Calculated properties

Task: estimate the r2SCAN result for a Zn atom (bonded to 5 O; to 4 O without the defect; 3.35 Å from the defect) at interstitial H (charge +1; as a hydroxyl; nearest metals Zn at 2.4 Å, Zn at 2.5 Å, Zn at 2.7 Å, In at 2.8 Å and Zn at 3.0 Å) in amorphous InZnO_x (In/Zn = 1/3) (remark: not checked against measurements; a learned potential made the glass; without the cell's charged background, about 0.2 eV higher per unit of positive charge; with the core hole its sign may differ).
Answer: initial-state Zn 1s core-level binding energy shift relative to the Zn average in the defect-free film -0.17 eV and change in the atom's initial-state Zn 1s binding energy on introducing the defect 0.03 eV

Q: What does r2SCAN give for a Zn atom (bonded to 5 O; 3.72 Å from the defect) at an O vacancy (charge 0; the missing O was bonded to 1 Ga and 3 Zn; nearest metals Zn at 1.5 Å, Zn at 1.6 Å, Zn at 1.6 Å, Ga at 2.6 Å and Zn at 3.2 Å) in amorphous GaZnO_x (Ga/Zn = 1/5) (remark: not checked against measurements; a learned potential made the glass; with the core hole its sign may differ)?
A: The initial-state Zn 1s core-level binding energy shift relative to the Zn average in the defect-free film is -0.29 eV and the change in the atom's initial-state Zn 1s binding energy on introducing the defect is -0.03 eV.

Q: What does r2SCAN give for a Zn atom (bonded to 5 O; 3.29 Å from the defect) at an O vacancy with one H 2.4 Å away (charge -1; as H on metal; the missing O was bonded to 2 Ga and 1 Zn; the metals nearest to the vacant site are Zn at 1.4 Å, Ga at 1.4 Å, Ga at 2.0 Å, Zn at 3.4 Å and Zn at 3.7 Å) in a-InGaZnO4 cooled at a rate of 3 × 10¹² K/s (remark: not checked against measurements; a learned potential made the glass; it may ionize in a larger cell; metals trap two of the electrons, and in HSE06 such forms are almost never as stable as charge +1; without the cell's charged background, about 0.2 eV higher per unit of positive charge; with the core hole its sign may differ)?
A: The initial-state Zn 1s core-level binding energy shift relative to the Zn average in the defect-free film is -0.01 eV and the change in the atom's initial-state Zn 1s binding energy on introducing the defect is -0.05 eV.

Q: What does r2SCAN give for a Zn atom (bonded to 3 O; to 4 O without the defect; 1.88 Å from the defect) at an O vacancy (charge 0; the missing O was bonded to 1 Ga and 3 Zn; nearest metals Zn at 1.5 Å, Zn at 1.6 Å, Zn at 1.9 Å, Ga at 1.9 Å and Zn at 3.7 Å) in amorphous GaZnO_x (Ga/Zn = 1/1) (remark: not checked against measurements; a learned potential made the glass; with the core hole its sign may differ)?
A: The initial-state Zn 1s core-level binding energy shift relative to the Zn average in the defect-free film is 0.95 eV and the change in the atom's initial-state Zn 1s binding energy on introducing the defect is 0.82 eV.

Q: What does r2SCAN give for a Zn atom (bonded to 3 O and 1 H; to 4 O without the defect; 1.69 Å from the defect) at an O vacancy holding two H (charge 0; as two H on metals; the missing O was bonded to 4 Zn; nearest metals Zn at 1.7 Å, Zn at 2.0 Å, Zn at 2.1 Å, Zn at 2.6 Å and In at 3.1 Å) in amorphous In-Zn oxide (In:Zn = 1:5) (remark: not checked against measurements; a learned potential made the glass; with the core hole its sign may differ)?
A: The initial-state Zn 1s core-level binding energy shift relative to the Zn average in the defect-free film is 0.18 eV and the change in the atom's initial-state Zn 1s binding energy on introducing the defect is -0.03 eV.

Task: estimate the r2SCAN result for a Zn atom (neighbours O at 1.90, 1.93, 1.98 and 2.10 Å; nearest metal Ga at 2.81 Å) in amorphous In-Ga-Zn-O (In:Ga:Zn = 1:3:2) (defect-free, melt-quenched sample 6) (remark: not checked against measurements; a learned potential made the glass).
Answer: initial-state Zn 1s core-level binding energy shift relative to the Zn average in the defect-free film 0.04 eV

Task: estimate the r2SCAN result for a Zn atom (bonded to 4 O; 2.95 Å from the defect) at interstitial H (charge -1; as a hydroxyl; nearest metals Zn at 2.4 Å, Zn at 2.4 Å, Zn at 2.4 Å, Zn at 2.7 Å and Ga at 2.9 Å) in amorphous GaZnO_x (Ga/Zn = 1/2) (remark: not checked against measurements; a learned potential made the glass; it may ionize in a larger cell; metals trap two of the electrons, and in HSE06 such forms are almost never as stable as charge +1; includes a lasting rearrangement of the glass; without the cell's charged background, about 0.2 eV higher per unit of positive charge; with the core hole its sign may differ).
Answer: initial-state Zn 1s core-level binding energy shift relative to the Zn average in the defect-free film -0.49 eV and change in the atom's initial-state Zn 1s binding energy on introducing the defect 0.04 eV

Q: What does r2SCAN give for a Zn atom (neighbours O at 1.94, 2.00 and 2.01 Å; H at 1.66 Å; nearest metal Zn at 2.95 Å; 1.66 Å from the defect) at interstitial H (charge -1; as H on metal; nearest metals Zn at 1.7 Å, Zn at 1.8 Å, Zn at 2.9 Å, Zn at 2.9 Å and In at 3.1 Å) in amorphous In-Ga-Zn-O (In:Ga:Zn = 5:1:6) (remark: not checked against measurements; a learned potential made the glass; usually not the lowest form at this charge; without the cell's charged background, about 0.2 eV higher per unit of positive charge; with the core hole its sign may differ)?
A: The initial-state Zn 1s core-level binding energy shift relative to the Zn average in the defect-free film is 0.31 eV and the change in the atom's initial-state Zn 1s binding energy on introducing the defect is 0.22 eV.

Q: What does r2SCAN give for a Zn atom (neighbours O at 1.85, 1.96 and 2.04 Å; H at 1.65 Å; nearest metal Zn at 2.68 Å; 1.65 Å from the defect) at an O vacancy holding one H (charge +1; as H on metal; the missing O was bonded to 1 In, 1 Ga and 2 Zn; nearest metals Zn at 1.9 Å, Zn at 2.0 Å, Ga at 2.1 Å, In at 2.4 Å and In at 3.3 Å) in amorphous In-Ga-Zn-O (In:Ga:Zn = 2:3:1) (remark: not checked against measurements; a learned potential made the glass; without the cell's charged background, about 0.2 eV higher per unit of positive charge; with the core hole its sign may differ)?
A: The initial-state Zn 1s core-level binding energy shift relative to the Zn average in the defect-free film is 0.68 eV and the change in the atom's initial-state Zn 1s binding energy on introducing the defect is 0.69 eV.

Q: What does r2SCAN give for a Zn atom (with a share of the trapped electrons; neighbours O at 1.98, 2.02 and 2.06 Å; nearest metal In at 2.55 Å; 1.66 Å from the defect) at an O vacancy holding one H (charge -1; as H on metal; the missing O was bonded to 2 In and 2 Zn; nearest metals Zn at 1.7 Å, In at 1.9 Å, Zn at 2.2 Å, In at 2.4 Å and Zn at 3.3 Å) in amorphous In-Ga-Zn-O (In:Ga:Zn = 3:1:1) (remark: not checked against measurements; a learned potential made the glass; it may ionize in a larger cell; metals trap two of the electrons, and in HSE06 such forms are almost never as stable as charge +1; without the cell's charged background, about 0.2 eV higher per unit of positive charge; with the core hole its sign may differ)?
A: The initial-state Zn 1s core-level binding energy shift relative to the Zn average in the defect-free film is 0.61 eV and the change in the atom's initial-state Zn 1s binding energy on introducing the defect is 0.38 eV.

Q: What does r2SCAN give for a Zn atom (bonded to 4 O; 3.45 Å from the defect) at an O vacancy with one H 2.9 Å away (charge -1; as H on metal; the missing O was bonded to 1 In and 3 Zn; the metals nearest to the vacant site are Zn at 1.5 Å, Zn at 1.6 Å, Zn at 1.9 Å, In at 2.7 Å and In at 2.9 Å) in amorphous InZnO_x (In/Zn = 1/2) (remark: not checked against measurements; a learned potential made the glass; metals trap two of the electrons, and in HSE06 such forms are almost never as stable as charge +1; without the cell's charged background, about 0.2 eV higher per unit of positive charge; with the core hole its sign may differ)?
A: The initial-state Zn 1s core-level binding energy shift relative to the Zn average in the defect-free film is -0.01 eV and the change in the atom's initial-state Zn 1s binding energy on introducing the defect is 0.15 eV.

Task: estimate the r2SCAN result for a Zn atom (neighbours O at 2.11, 2.12, 2.15 and 2.25 Å; H at 1.64 Å; nearest metal Zn at 3.14 Å; 1.64 Å from the defect) at interstitial H (charge -1; as H on metal; nearest metals Zn at 1.6 Å, Zn at 2.4 Å, In at 2.7 Å, In at 3.3 Å and In at 3.4 Å) in amorphous In-Zn oxide (In:Zn = 2:1) (remark: not checked against measurements; a learned potential made the glass; usually not the lowest form at this charge; without the cell's charged background, about 0.2 eV higher per unit of positive charge; with the core hole its sign may differ).
Answer: initial-state Zn 1s core-level binding energy shift relative to the Zn average in the defect-free film 0.24 eV and change in the atom's initial-state Zn 1s binding energy on introducing the defect -0.05 eV